crystal & symmetry & theory & remark & result \\
\hline
Se8S & P1 & HSE06+D3 & relaxed again to a volume 13% smaller than its try's & HSE06 Raman shift of the most intense line above 50 cm⁻¹ 246 cm⁻¹; Raman scattering efficiency of the strongest peak above 50 cm⁻¹ (HSE06) 10179.4 10⁻⁹ per cm and steradian; HSE06-calculated total Raman efficiency S$_{tot}$ for shifts above 50 cm⁻¹ without LO lines 39889.8 10⁻⁹ per cm and steradian; fraction of the total integrated Raman intensity in the strongest peak (HSE06) 26 %; ω$_{max}$(Γ) in HSE06 without LO-TO splitting 350 cm⁻¹ \\
ordered Cd$_{0.5}$Zn$_{0.5}$S & R3m & HSE06+D3 & - & HSE06 Raman shift of the most intense line above 50 cm⁻¹ 53 cm⁻¹; Raman scattering efficiency of the strongest peak above 50 cm⁻¹ (HSE06) 54.1 10⁻⁹ per cm and steradian; HSE06-calculated total Raman efficiency S$_{tot}$ for shifts above 50 cm⁻¹ without LO lines 154.7 10⁻⁹ per cm and steradian; fraction of the total integrated Raman intensity in the strongest peak (HSE06) 35 %; ω$_{max}$(Γ) in HSE06 without LO-TO splitting 340 cm⁻¹ \\
Hg2As3P & P21 & HSE & with a line 77% as strong at 55 cm⁻¹ & HSE06 Raman shift of the most intense line above 50 cm⁻¹ 79 cm⁻¹ \\
tungsten(VI) oxide (WO$_{3}$) & P6 & HSE & with a line 86% as strong at 71 cm⁻¹ & HSE06 Raman shift of the most intense line above 50 cm⁻¹ 646 cm⁻¹ \\
InSbSeS$_{2}$ & R-3m & HSE06+D3 & - & HSE06 Raman shift of the most intense line above 50 cm⁻¹ 293 cm⁻¹; Raman scattering efficiency of the strongest peak above 50 cm⁻¹ (HSE06) 17926.7 10⁻⁹ per cm and steradian; HSE06-calculated total Raman efficiency S$_{tot}$ for shifts above 50 cm⁻¹ without LO lines 60005.4 10⁻⁹ per cm and steradian; fraction of the total integrated Raman intensity in the strongest peak (HSE06) 30 %; ω$_{max}$(Γ) in HSE06 without LO-TO splitting 293 cm⁻¹ \\
Zn4In5RhV2O18 & C2/m & HSE & - & HSE06 Raman shift of the most intense line above 50 cm⁻¹ 869 cm⁻¹; Raman scattering efficiency of the strongest peak above 50 cm⁻¹ (HSE06) 342.9 10⁻⁹ per cm and steradian; HSE06-calculated total Raman efficiency S$_{tot}$ for shifts above 50 cm⁻¹ without LO lines 957.8 10⁻⁹ per cm and steradian; fraction of the total integrated Raman intensity in the strongest peak (HSE06) 36 %; ω$_{max}$(Γ) in HSE06 without LO-TO splitting 869 cm⁻¹ \\
sodium magnesium hydride (NaMgH$_{3}$) & Pnma & HSE & with a line 66% as strong at 361 cm⁻¹ & HSE06 Raman shift of the most intense line above 50 cm⁻¹ 555 cm⁻¹ \\
potassium chromium trifluoride (KCrF$_{3}$) & Pnma & HSE & - & HSE06 Raman shift of the most intense line above 50 cm⁻¹ 468 cm⁻¹; Raman scattering efficiency of the strongest peak above 50 cm⁻¹ (HSE06) 62.3 10⁻⁹ per cm and steradian; HSE06-calculated total Raman efficiency S$_{tot}$ for shifts above 50 cm⁻¹ without LO lines 85.9 10⁻⁹ per cm and steradian; fraction of the total integrated Raman intensity in the strongest peak (HSE06) 73 %; ω$_{max}$(Γ) in HSE06 without LO-TO splitting 519 cm⁻¹ \\